Relaxed structures from a DFT study of Ga on In's site at the P core of the 90° Shockley partial in InP (F-43m)

They can include metastable forms and reference structures, such as a clean host or a free molecule. Learned potentials proposed many of the starting structures, and made any amorphous part.

The defect in the dipole's cell (GaIn287P288), relaxed in r2SCAN:
576
Lattice="20.4103 -20.5032 0.021 22.9027 20.5032 -0.0398 0 0 16.707" pbc="T T T"
P 11.419 -10.668 0.023
P 21.15 -7.258 0
P 28.305 -7.262 -0.001
In 8.953 -6.365 0.017
In 30.691 -6.397 -0.005
P 37.687 -3.93 -0.001
P 8.853 -3.811 0.015
In 3.962 -2.979 0.007
In 18.94 -2.984 -0.003
P 19.365 -0.449 -0.008
In 1.104 0.427 0.003
In 8.183 0.406 0.035
P 36.877 2.936 -0.006
P 22.072 2.992 -0.01
In 17.376 3.901 -0.005
In 24.488 3.867 -0.011
P 17.441 6.445 0.004
P 24.6 6.421 -0.005
P 31.884 6.355 0.04
In 19.832 7.283 -0.004
In 27.022 7.262 0.002
In 34.307 7.252 -0.006
P 12.646 9.792 -0.015
P 19.841 9.834 0.004
P 27.056 9.824 -0.005
In 15.041 10.623 0.032
In 22.237 10.694 -0.009
In 29.474 10.685 0.009
P 29.442 13.247 -0.014
P 22.182 13.252 -0.015
In 17.389 14.024 -0.005
In 24.587 14.104 -0.021
In 19.633 17.494 -0.031
P 3.528 -0.441 0.066
In 31.864 3.775 0.112
P 15.005 13.171 0.089
In 14.545 0.596 0.195
In 33.14 -3.082 0.257
P 33.917 -0.619 0.899
In 12.055 0.596 1.462
P 35.991 -0.631 1.738
P 12.759 -3.717 1.928
In 12.677 -6.295 2.03
In 29.623 -3.039 2.044
P 30.05 -0.499 2.002
In 25.386 0.447 1.993
In 40.839 0.447 2.037
P 11.424 3.04 2.013
In 6.754 3.897 2.03
In 13.786 3.944 2.047
In 9.064 7.283 2.028
In 23.22 17.51 2.05
P 22.833 20.056 2.045
P 17.621 -17.507 2.089
In 20.034 -16.648 2.094
P 19.912 -14.094 2.093
P 27.081 -14.059 2.065
In 15.032 -13.264 2.098
In 22.32 -13.241 2.091
P 15.04 -10.684 2.093
P 22.287 -10.684 2.087
P 29.446 -10.677 2.074
In 31.851 -9.882 2.078
In 10.218 -9.761 2.116
In 17.468 -9.821 2.094
In 24.686 -9.821 2.088
P 17.526 -7.254 2.098
P 24.723 -7.266 2.085
P 31.83 -7.338 2.071
P 10.235 -7.175 2.103
In 19.954 -6.401 2.089
In 27.122 -6.423 2.084
P 27.231 -3.865 2.072
P 5.221 -3.816 2.107
P 20.121 -3.841 2.091
In 36.488 -3.146 2.091
In 22.552 -2.968 2.066
In 7.646 -2.914 2.142
In 15.287 -2.926 2.059
P 15.907 -0.438 2.118
P 22.949 -0.425 2.057
In 4.78 0.43 2.131
In 18.28 0.427 2.108
P 4.39 2.977 2.07
P 18.507 2.984 2.083
P 25.711 2.993 2.063
In 35.544 3.722 2.08
In 28.17 3.811 2.067
In 20.899 3.855 2.085
P 35.509 6.319 2.07
P 21.006 6.412 2.087
P 28.248 6.381 2.08
P 13.839 6.479 2.082
In 30.678 7.238 2.132
In 16.245 7.263 2.094
In 23.406 7.281 2.086
P 16.244 9.809 2.116
P 23.437 9.84 2.083
P 30.709 9.819 2.097
In 18.634 10.662 2.094
In 25.849 10.696 2.083
P 18.582 13.215 2.094
P 25.812 13.258 2.073
In 20.968 14.086 2.076
In 28.229 14.127 2.078
P 20.831 16.642 2.058
In 34.215 -6.537 2.215
P 7.234 -0.376 2.253
P 33.033 2.885 2.252
P 34.131 -3.997 2.382
In 32.348 0.419 2.651
P 12.32 -0.417 3.854
In 28.831 0.422 4.038
In 37.075 0.425 3.99
P 30.632 -4.061 4.139
In 11.649 -2.883 4.089
P 26.447 -0.439 4.13
P 39.554 -0.439 4.055
P 14.922 2.977 4.121
P 36.846 2.969 4.15
P 7.874 3.106 4.141
In 39.286 3.838 4.131
In 10.265 3.941 4.11
P 10.255 6.483 4.118
P 24.433 16.647 4.143
In 19.622 17.524 4.13
P 21.225 -17.52 4.181
In 23.627 -16.662 4.183
P 16.276 -14.105 4.18
P 23.505 -14.107 4.179
In 25.9 -13.252 4.172
In 18.697 -13.247 4.179
P 11.424 -10.678 4.196
P 18.678 -10.687 4.177
P 25.853 -10.7 4.174
In 28.249 -9.872 4.168
In 13.838 -9.765 4.172
In 21.092 -9.831 4.176
P 21.144 -7.272 4.174
P 28.249 -7.331 4.173
P 13.867 -7.181 4.151
In 30.658 -6.586 4.179
In 16.318 -6.363 4.182
In 23.548 -6.403 4.171
In 9.033 -6.235 4.195
P 37.683 -3.902 4.196
P 16.444 -3.8 4.188
P 23.695 -3.847 4.165
P 9.068 -3.63 4.2
In 3.935 -2.991 4.185
In 18.915 -2.965 4.173
In 26.099 -2.986 4.159
P 3.533 -0.448 4.174
P 19.366 -0.433 4.234
In 1.129 0.432 4.15
In 14.716 0.403 4.194
In 21.795 0.436 4.177
P 29.36 2.942 4.185
P 22.091 2.988 4.165
In 17.311 3.832 4.164
In 24.507 3.857 4.156
P 17.407 6.391 4.181
P 24.619 6.42 4.166
P 31.882 6.351 4.245
In 34.312 7.238 4.165
In 12.649 7.298 4.165
In 19.802 7.25 4.174
In 27.04 7.274 4.166
P 12.633 9.841 4.166
P 19.827 9.807 4.178
P 27.083 9.845 4.165
In 15.044 10.618 4.208
In 22.222 10.677 4.172
In 29.505 10.732 4.176
P 22.172 13.235 4.164
P 29.511 13.313 4.16
In 17.386 14.045 4.186
In 24.575 14.091 4.159
In 31.85 3.772 4.335
P 15.017 13.159 4.259
In 8.358 0.588 4.381
In 32.919 -3.125 4.479
P 32.251 -0.635 5.127
In 10.844 0.59 5.652
P 30.175 -0.635 5.951
P 36.115 -0.502 6.138
In 40.812 0.431 6.146
In 29.586 -3.13 6.234
In 25.362 0.46 6.247
P 11.43 3.04 6.175
In 20.892 3.839 6.25
In 13.818 3.865 6.222
In 28.133 3.85 6.248
P 13.829 6.424 6.237
In 9.064 7.276 6.22
P 25.803 13.238 6.244
In 20.966 14.094 6.248
In 28.218 14.104 6.241
P 20.82 16.653 6.224
In 23.212 17.52 6.227
P 22.842 20.071 6.193
P 17.597 -17.519 6.262
In 20.016 -16.663 6.267
P 19.901 -14.105 6.27
P 27.08 -14.067 6.274
In 22.31 -13.252 6.268
In 15.073 -13.221 6.269
P 15.055 -10.655 6.257
P 22.277 -10.693 6.267
P 29.447 -10.68 6.259
In 31.849 -9.872 6.286
In 10.22 -9.765 6.283
In 17.482 -9.813 6.264
In 24.676 -9.832 6.259
P 17.534 -7.254 6.257
P 24.707 -7.277 6.262
P 31.838 -7.331 6.295
P 10.236 -7.179 6.279
In 27.109 -6.453 6.263
In 19.959 -6.403 6.261
In 12.677 -6.298 6.264
P 27.194 -3.899 6.261
P 5.2 -3.846 6.263
P 20.115 -3.848 6.255
P 12.75 -3.714 6.27
In 36.496 -3.05 6.276
In 22.537 -2.976 6.257
In 7.613 -2.921 6.265
In 15.26 -2.912 6.3
P 6.989 -0.434 6.315
P 22.958 -0.438 6.263
In 4.62 0.423 6.297
In 18.123 0.431 6.308
P 4.38 2.981 6.258
P 18.486 2.977 6.255
P 25.693 3.004 6.256
In 35.636 3.844 6.28
In 6.755 3.886 6.257
P 21.002 6.401 6.259
P 28.237 6.41 6.265
P 35.557 6.404 6.256
In 16.226 7.249 6.269
In 23.405 7.266 6.253
In 30.667 7.265 6.31
P 16.235 9.799 6.295
P 23.435 9.826 6.256
P 30.705 9.838 6.272
In 18.629 10.649 6.265
In 25.848 10.677 6.254
P 18.585 13.202 6.265
In 34.23 -6.529 6.366
P 15.662 -0.374 6.417
P 33.217 2.94 6.435
P 34.177 -3.984 6.481
In 33.838 0.464 6.825
P 10.573 -0.435 8.028
In 29.13 0.428 8.196
In 37.354 0.403 8.171
In 25.893 -13.203 8.346
P 25.871 -10.654 8.349
In 28.275 -9.822 8.345
P 13.9 -7.228 8.329
P 16.497 -3.84 8.348
In 26.11 -2.961 8.345
In 11.274 -2.902 8.259
P 19.367 -0.451 8.345
P 39.739 -0.455 8.281
P 26.645 -0.433 8.262
In 21.77 0.44 8.33
P 36.875 2.935 8.348
P 7.932 2.982 8.323
P 22.075 2.989 8.344
P 29.394 2.969 8.317
P 15 3.11 8.332
In 10.292 3.895 8.275
In 17.376 3.902 8.347
In 24.491 3.865 8.342
In 39.29 3.853 8.325
P 10.252 6.443 8.301
P 24.602 6.42 8.349
In 12.651 7.258 8.327
In 19.832 7.283 8.348
In 34.308 7.252 8.349
P 12.639 9.803 8.343
In 22.236 10.694 8.344
P 29.442 13.246 8.34
P 22.18 13.252 8.337
In 24.586 14.103 8.332
P 24.45 16.66 8.313
In 19.626 17.492 8.323
P 21.215 -17.523 8.357
In 23.613 -16.66 8.361
P 16.279 -14.092 8.362
P 23.509 -14.1 8.357
In 18.701 -13.238 8.361
P 11.42 -10.668 8.377
P 18.676 -10.676 8.358
In 13.846 -9.798 8.353
In 21.092 -9.823 8.356
P 21.141 -7.262 8.356
P 28.302 -7.267 8.353
In 8.954 -6.366 8.37
In 16.341 -6.393 8.351
In 23.55 -6.399 8.353
In 30.699 -6.429 8.375
P 30.771 -3.863 8.38
P 37.676 -3.929 8.357
P 8.854 -3.811 8.368
P 23.704 -3.838 8.35
In 3.96 -2.979 8.359
In 18.945 -2.986 8.355
P 3.528 -0.442 8.419
In 1.103 0.425 8.356
In 8.183 0.406 8.388
P 17.44 6.446 8.356
P 31.886 6.356 8.397
In 27.025 7.258 8.359
P 19.84 9.834 8.355
P 27.057 9.821 8.351
In 15.036 10.628 8.385
In 29.475 10.684 8.363
P 14.998 13.178 8.441
In 17.385 14.026 8.35
In 14.545 0.596 8.547
In 31.868 3.775 8.474
In 33.175 -3.086 8.641
P 33.923 -0.617 9.26
In 12.055 0.596 9.815
P 35.996 -0.629 10.097
P 12.758 -3.717 10.281
In 25.388 0.446 10.343
P 17.622 -17.507 10.443
In 20.034 -16.648 10.448
P 19.912 -14.094 10.446
P 27.081 -14.059 10.42
In 22.319 -13.241 10.444
P 15.04 -10.686 10.448
P 22.287 -10.684 10.441
P 29.446 -10.677 10.431
In 31.851 -9.883 10.447
In 17.468 -9.822 10.449
In 24.686 -9.822 10.441
P 24.722 -7.266 10.439
In 19.953 -6.402 10.448
In 27.121 -6.425 10.437
In 12.677 -6.295 10.384
P 27.231 -3.867 10.432
In 22.551 -2.968 10.446
In 15.287 -2.926 10.412
P 30.043 -0.509 10.368
P 22.95 -0.426 10.413
In 40.842 0.447 10.394
P 4.39 2.977 10.424
P 11.425 3.04 10.365
P 18.507 2.984 10.435
P 25.711 2.992 10.419
In 35.542 3.718 10.437
In 28.17 3.806 10.439
In 6.754 3.896 10.385
In 13.786 3.944 10.398
In 20.899 3.855 10.436
P 35.508 6.316 10.424
P 21.005 6.412 10.438
P 28.248 6.377 10.442
P 13.839 6.479 10.432
In 9.064 7.283 10.383
In 16.244 7.263 10.445
In 23.405 7.281 10.438
P 23.437 9.84 10.435
In 18.634 10.662 10.446
In 25.849 10.696 10.436
P 18.582 13.215 10.446
P 25.812 13.258 10.425
In 20.968 14.085 10.429
In 28.229 14.127 10.43
P 20.832 16.642 10.41
In 23.22 17.51 10.402
P 22.835 20.056 10.401
In 15.031 -13.265 10.453
In 10.217 -9.762 10.471
P 17.525 -7.255 10.454
P 31.831 -7.339 10.46
P 10.235 -7.176 10.457
P 5.221 -3.816 10.459
P 20.121 -3.841 10.456
In 29.626 -3.05 10.488
In 36.495 -3.142 10.463
In 7.646 -2.914 10.494
P 15.907 -0.438 10.469
In 4.78 0.43 10.484
In 18.28 0.427 10.46
In 30.678 7.237 10.488
P 16.243 9.809 10.466
P 30.708 9.819 10.451
In 34.219 -6.539 10.577
P 7.234 -0.376 10.606
P 33.032 2.87 10.613
P 34.141 -4 10.771
In 32.339 0.401 11.02
P 12.319 -0.417 12.207
In 37.077 0.426 12.347
In 11.648 -2.883 12.441
P 39.557 -0.438 12.411
In 28.829 0.393 12.415
P 21.227 -17.518 12.534
In 23.628 -16.66 12.537
P 16.278 -14.103 12.534
P 23.507 -14.105 12.533
In 18.7 -13.244 12.533
In 25.901 -13.249 12.526
P 11.423 -10.68 12.549
P 18.683 -10.684 12.532
P 25.855 -10.696 12.528
In 28.251 -9.871 12.524
In 13.837 -9.766 12.526
In 21.097 -9.827 12.531
P 21.153 -7.268 12.53
P 28.249 -7.329 12.527
P 13.866 -7.181 12.505
In 16.317 -6.362 12.537
In 23.558 -6.398 12.529
In 9.033 -6.236 12.548
P 16.441 -3.799 12.543
P 23.729 -3.842 12.535
In 3.936 -2.99 12.538
In 18.909 -2.964 12.532
In 26.142 -2.987 12.542
P 3.534 -0.448 12.528
P 26.437 -0.437 12.485
In 1.131 0.433 12.505
In 14.716 0.402 12.546
In 21.793 0.439 12.53
P 14.922 2.976 12.472
P 22.088 2.99 12.519
P 36.85 2.97 12.505
P 7.874 3.105 12.495
In 17.311 3.832 12.515
In 39.289 3.84 12.485
In 10.265 3.939 12.464
In 24.504 3.858 12.509
P 17.407 6.391 12.532
P 24.617 6.42 12.519
P 10.255 6.481 12.472
In 19.802 7.25 12.526
In 34.31 7.236 12.519
In 12.651 7.29 12.52
In 27.038 7.276 12.522
P 12.639 9.831 12.526
P 19.827 9.806 12.53
P 27.082 9.846 12.519
In 22.222 10.677 12.524
In 29.504 10.732 12.53
P 22.173 13.235 12.517
P 29.511 13.314 12.513
In 17.392 14.042 12.541
In 24.576 14.092 12.511
P 24.434 16.648 12.495
In 19.633 17.526 12.486
In 30.651 -6.567 12.559
P 30.585 -4.035 12.633
P 37.697 -3.905 12.557
P 9.067 -3.63 12.553
P 19.364 -0.431 12.588
P 29.363 2.916 12.554
P 31.88 6.347 12.599
In 15.049 10.612 12.563
P 15.025 13.152 12.615
In 8.358 0.587 12.735
In 31.849 3.767 12.692
In 32.907 -3.141 12.861
P 32.214 -0.667 13.507
In 10.844 0.588 14.005
P 30.128 -0.772 14.314
P 36.102 -0.503 14.487
In 40.814 0.434 14.501
P 11.43 3.038 14.528
P 22.844 20.072 14.547
P 17.601 -17.515 14.616
In 20.02 -16.657 14.621
P 19.907 -14.098 14.624
P 27.081 -14.066 14.628
In 15.073 -13.221 14.623
In 22.317 -13.241 14.622
P 15.056 -10.654 14.61
P 22.292 -10.679 14.621
P 29.449 -10.681 14.614
In 31.852 -9.88 14.641
In 10.22 -9.766 14.636
In 17.484 -9.811 14.618
In 24.692 -9.808 14.612
P 17.537 -7.252 14.61
P 10.234 -7.179 14.633
P 24.743 -7.247 14.616
In 19.962 -6.401 14.615
In 27.148 -6.401 14.617
In 12.675 -6.298 14.618
P 5.2 -3.845 14.617
P 20.119 -3.846 14.609
P 27.366 -3.835 14.614
P 12.746 -3.714 14.623
Ga 29.623 -3.132 14.572
In 22.543 -2.975 14.611
In 36.503 -3.049 14.629
In 7.613 -2.921 14.618
P 22.952 -0.435 14.617
In 25.355 0.464 14.602
P 4.38 2.982 14.611
P 18.484 2.979 14.609
P 25.69 3.006 14.609
In 20.889 3.842 14.603
In 28.132 3.848 14.604
In 35.637 3.842 14.634
In 6.755 3.886 14.611
In 13.82 3.859 14.575
P 13.833 6.417 14.591
P 21 6.403 14.612
P 28.236 6.408 14.618
P 35.558 6.403 14.609
In 16.229 7.244 14.623
In 9.065 7.274 14.574
In 23.403 7.268 14.606
P 16.241 9.794 14.65
P 23.434 9.828 14.61
P 30.703 9.838 14.625
In 18.633 10.647 14.619
In 25.846 10.68 14.607
P 18.592 13.199 14.619
P 25.803 13.241 14.597
In 20.97 14.094 14.602
In 28.218 14.105 14.595
P 20.828 16.653 14.579
In 23.218 17.522 14.581
P 31.845 -7.34 14.652
In 34.237 -6.539 14.721
In 15.254 -2.91 14.654
P 6.989 -0.434 14.669
In 4.621 0.424 14.651
In 18.121 0.433 14.661
In 30.665 7.265 14.663
P 34.193 -3.997 14.84
P 15.66 -0.373 14.77
P 33.219 2.935 14.786
In 33.819 0.456 15.179
P 10.573 -0.435 16.382
In 29.125 0.399 16.527
In 37.346 0.402 16.519
P 30.719 -3.818 16.59
In 11.273 -2.902 16.614
P 39.734 -0.454 16.631
P 26.636 -0.427 16.617
In 10.292 3.893 16.628
P 21.216 -17.521 16.711
In 23.614 -16.657 16.715
P 16.282 -14.09 16.715
P 23.511 -14.097 16.71
In 18.703 -13.235 16.714
In 25.894 -13.199 16.699
P 18.681 -10.674 16.711
P 25.874 -10.649 16.702
In 13.846 -9.798 16.706
In 21.097 -9.819 16.708
In 28.277 -9.817 16.697
P 13.899 -7.228 16.682
In 16.34 -6.393 16.703
In 23.56 -6.393 16.702
P 16.493 -3.839 16.699
P 23.737 -3.834 16.687
In 26.153 -2.961 16.669
In 21.767 0.444 16.684
P 29.397 2.948 16.659
P 7.931 2.981 16.676
P 15.001 3.109 16.688
In 39.291 3.854 16.678
P 10.253 6.441 16.654
In 12.654 7.249 16.68
P 24.451 16.661 16.669
